wurtzite GaN (P63mc), Fe on Ga's site next to Ge on Ga's site, charge +1, spin 5/2, about Cs symmetry, nucleus: Ga with 4 N at 1.94 to 1.95 Å, 3.19 Å from the atom with the most spin, mean of 2 alike by DD-PBE0 on HSE06 geometries => quadrupole coupling eQVzz/h of ⁶⁹Ga -2.73 MHz, net spin on the atom (in its Voronoi cell) 0.011 electrons
beta-Ga<sub>2</sub>O<sub>3</sub>, C<sub>O</sub>-Fe<sub>Ga</sub> associate, charge +3, spin 2, on the Ga site with 6 O at a mean 2.00 Å and the O site with 3 Ga at a mean 1.87 Å, about Cs symmetry, nucleus: Ga with 5 O at 1.88 to 2.03 Å, 3.52 Å from the atom with the most spin, mean of 2 alike by PBEsol on HSE06 geometries => quadrupole coupling eQVzz/h of ⁶⁹Ga 20.7 MHz, net spin on the atom (in its Voronoi cell) 0.006 electrons